Q: What does optB88-vdW//rev-vdW-DF2 give for the loss of one N atom from adsorbed N2O to the Ir(111) surface, leaving NO* and N*, at a CO precoverage of 7.8 per nm² (1.03 nm² surface supercell) (remark: the same calculation in rev-vdW-DF2 missed its lab check on clean surfaces' barriers; the layer rearranges into a higher form than its reference, and a lower one may exist; the barrier may be too high, as the path starts above the reactants' lowest state)?
A: The activation energy (E_a) relative to the adsorbed reactant state is 0.61 eV.